Ni2ZnGe [Fm-3m], r2SCAN structure | PBEsol | areal ballistic conductance for transport normal to the (001) plane: 1.06 ×10¹⁵ S/m² | areal ballistic conductance for transport normal to the (110) plane: 1.04 ×10¹⁵ S/m² | areal ballistic conductance for transport normal to the (111) plane: 1.05 ×10¹⁵ S/m²
CaSi2 [I41/amd], r2SCAN structure | HSE06 | areal ballistic conductance for transport normal to the (001) plane: 0.244 ×10¹⁵ S/m² | areal ballistic conductance for transport normal to the (100) plane: 0.366 ×10¹⁵ S/m² | areal ballistic conductance for transport normal to the (110) plane: 0.405 ×10¹⁵ S/m² | areal ballistic conductance for transport normal to the (101) plane: 0.358 ×10¹⁵ S/m² | areal ballistic conductance for transport normal to the (111) plane: 0.401 ×10¹⁵ S/m²
LaNiPO [P4/nmm, tetragonal], DFT-r2SCAN optimised crystal structure | r²SCAN | areal ballistic conductance for transport normal to the (001) plane: 0.0362 ×10¹⁵ S/m² | areal ballistic conductance for transport normal to the (100) plane: 0.581 ×10¹⁵ S/m² | areal ballistic conductance for transport normal to the (110) plane: 0.539 ×10¹⁵ S/m² | areal ballistic conductance for transport normal to the (101) plane: 0.522 ×10¹⁵ S/m² | areal ballistic conductance for transport normal to the (111) plane: 0.510 ×10¹⁵ S/m²
intermetallic Cu2HfIn [Fm-3m, cubic] | HSE06 (remark: not checked against measurements) | areal ballistic conductance for transport normal to the (001) plane: 0.552 ×10¹⁵ S/m² | areal ballistic conductance for transport normal to the (110) plane: 0.587 ×10¹⁵ S/m² | areal ballistic conductance for transport normal to the (111) plane: 0.626 ×10¹⁵ S/m² | direction-averaged specific Sharvin conductance: 0.592 ×10¹⁵ S/m²
cubic Laves phase Al2Lu | TASK (remark: not checked against measurements) | areal ballistic conductance for transport normal to the (001) plane: 0.511 ×10¹⁵ S/m² | areal ballistic conductance for transport normal to the (110) plane: 0.525 ×10¹⁵ S/m² | areal ballistic conductance for transport normal to the (111) plane: 0.529 ×10¹⁵ S/m² | direction-averaged specific Sharvin conductance: 0.524 ×10¹⁵ S/m²
Heusler Ni2NbGa [Fm-3m], r2SCAN structure | r²SCAN (remark: the lattice has imaginary phonons at 295 K in one or more functionals) | areal ballistic conductance for transport normal to the (001) plane: 0.576 ×10¹⁵ S/m² | areal ballistic conductance for transport normal to the (110) plane: 0.596 ×10¹⁵ S/m² | areal ballistic conductance for transport normal to the (111) plane: 0.619 ×10¹⁵ S/m²
intermetallic ScNi [Pm-3m, cubic] | TASK (remark: not checked against measurements) | areal ballistic conductance for transport normal to the (001) plane: 0.924 ×10¹⁵ S/m² | areal ballistic conductance for transport normal to the (110) plane: 1.05 ×10¹⁵ S/m² | areal ballistic conductance for transport normal to the (111) plane: 1.11 ×10¹⁵ S/m² | direction-averaged specific Sharvin conductance: 1.04 ×10¹⁵ S/m²
HfMoGe (hafnium molybdenum germanide) [Pnma, orthorhombic], geometry optimized at the r²SCAN level, axis convention b < a < c | PBEsol | areal ballistic conductance for transport normal to the (111) plane: 0.331 ×10¹⁵ S/m²
Y2Ir3Ge5 (yttrium iridium germanide) [Ibam, orthorhombic], r2SCAN-optimized geometry with lattice parameters c < a < b | HSE06 | areal ballistic conductance for transport normal to the (111) plane: 0.250 ×10¹⁵ S/m²
intermetallic HfGa2 [I41/amd, tetragonal], DFT-r2SCAN optimised crystal structure | LAK | areal ballistic conductance for transport normal to the (001) plane: 0.292 ×10¹⁵ S/m² | areal ballistic conductance for transport normal to the (100) plane: 0.444 ×10¹⁵ S/m² | areal ballistic conductance for transport normal to the (110) plane: 0.455 ×10¹⁵ S/m² | areal ballistic conductance for transport normal to the (101) plane: 0.440 ×10¹⁵ S/m² | areal ballistic conductance for transport normal to the (111) plane: 0.453 ×10¹⁵ S/m²
Pt5InAs (platinum indium arsenide) [P4/mmm, tetragonal], DFT-r2SCAN optimised crystal structure | HSE06 | areal ballistic conductance for transport normal to the (001) plane: 0.194 ×10¹⁵ S/m² | areal ballistic conductance for transport normal to the (100) plane: 0.147 ×10¹⁵ S/m² | areal ballistic conductance for transport normal to the (110) plane: 0.149 ×10¹⁵ S/m² | areal ballistic conductance for transport normal to the (101) plane: 0.159 ×10¹⁵ S/m² | areal ballistic conductance for transport normal to the (111) plane: 0.152 ×10¹⁵ S/m²
RhGe4 (rhodium germanide) [P3121, trigonal], DFT-r2SCAN optimised crystal structure | PBEsol | areal ballistic conductance for transport normal to the (0001) plane: 0.319 ×10¹⁵ S/m² | areal ballistic conductance for transport normal to the (10-10) plane: 0.213 ×10¹⁵ S/m² | areal ballistic conductance for transport normal to the (11-20) plane: 0.211 ×10¹⁵ S/m² | areal ballistic conductance for transport normal to the (10-11) plane: 0.257 ×10¹⁵ S/m²
ScCoB4 (scandium cobalt boride) [Pbam, orthorhombic], r2SCAN-optimized geometry with lattice parameters c < a < b | r²SCAN | areal ballistic conductance for transport normal to the (111) plane: 0.376 ×10¹⁵ S/m²
intermetallic Na2AuSn3 [P63/mmc, hexagonal], DFT-r2SCAN optimised crystal structure | r²SCAN | areal ballistic conductance for transport normal to the (0001) plane: 0.103 ×10¹⁵ S/m² | areal ballistic conductance for transport normal to the (10-10) plane: 0.104 ×10¹⁵ S/m² | areal ballistic conductance for transport normal to the (11-20) plane: 0.108 ×10¹⁵ S/m² | areal ballistic conductance for transport normal to the (10-11) plane: 0.101 ×10¹⁵ S/m²
Cs2Cu5Se4 [Cmcm], r2SCAN structure, axes a < c < b | r²SCAN | areal ballistic conductance for transport normal to the (111) plane: 0.256 ×10¹⁵ S/m²
Pd5SnSi (palladium tin silicide) [P4/mmm, tetragonal], DFT-r2SCAN optimised crystal structure | r2SCAN+SOC | areal ballistic conductance for transport normal to the (001) plane: 0.276 ×10¹⁵ S/m² | areal ballistic conductance for transport normal to the (100) plane: 0.241 ×10¹⁵ S/m² | areal ballistic conductance for transport normal to the (110) plane: 0.253 ×10¹⁵ S/m² | areal ballistic conductance for transport normal to the (101) plane: 0.250 ×10¹⁵ S/m² | areal ballistic conductance for transport normal to the (111) plane: 0.248 ×10¹⁵ S/m²